Computed values

Within HSE06, the Ca<sub>Mg</sub> defect in akimotoite (magnesium metasilicate) (space group R-3) (1/8 substitution) (remark: doubtful: it includes the strain energy of another functional's geometry) is found to have a substitution energy of 0.45 eV.

Within HSE06, P substituting for Te in KMgTlSiTe4 (space group I222) (1 in 16) is found to have a substitution energy of 1.81 eV.

Within r²SCAN, Bi substituting for Sb in Sc4Ge2Sb (space group I-42d) (1 in 4) is found to have a substitution energy of 0.72 eV.

The Al<sub>In</sub> defect in tetragonal indium bismuthide (space group P4/nmm) (1/16 substitution) was studied in PBEsol, where its substitution energy equals 0.35 eV.

Within PET-MAD-S 1.6 (machine-learned potential), the Sn<sub>Ge</sub> defect (site 3 of 3) in orthorhombic Ge<sub>4</sub>Pt<sub>3</sub>Sr<sub>2</sub>Zn (space group C222) (1/12 substitution) is found to have a substitution energy of -0.19 eV.

Within OFR2, the W<sub>Nb</sub> defect in L12 NbRu<sub>3</sub> (space group Pm-3m) (1/8 substitution) (remark: doubtful: it includes the strain energy of another functional's geometry) is found to have a substitution energy of 0.44 eV.

The Cd<sub>Tl</sub> defect in trigonal F<sub>6</sub>Tl<sub>2</sub>Zr (space group P-3m1) (1/6 substitution) was studied in r²SCAN, where its substitution energy equals 1.75 eV.

Within HSE06, the P<sub>As</sub> defect (8-fold site) in orthorhombic As<sub>3</sub>Ca<sub>6</sub>O<sub>2</sub> (space group Fmmm) (1/9 substitution) (remark: doubtful: it includes the strain energy of another functional's geometry) is found to have a substitution energy of 0.06 eV.

The Sb<sub>Sn</sub> defect in rhombohedral Co<sub>4</sub>Ga<sub>3</sub>Sn (space group R-3m) (1/4 substitution) was studied in r²SCAN, where its substitution energy equals 0.18 eV.

Ta substituting for Zn in chalcopyrite ZnSnAs2 (space group I-42d) (1 in 8) was studied in r²SCAN, where its substitution energy equals 2.24 eV.

Within r²SCAN, the Re<sub>Si</sub> defect in trigonal tantalum disilicide (space group P3<sub>1</sub>12) (1/18 substitution) is found to have a substitution energy of 2.28 eV.

The Sc<sub>Ti</sub> defect in trigonal S<sub>2</sub>Se<sub>4</sub>Sn<sub>2</sub>Ti (space group P-3m1) (1/4 substitution) was studied in vdW-DF-cx (remark: doubtful: it includes the strain energy of another functional's geometry), where its substitution energy equals -0.87 eV.